Computed values

Compound  Space group  Method  Magnetic moment per atom [μB/atom]
Sr3TiO5  Pmmn  r2SCAN meta-GGA  0.00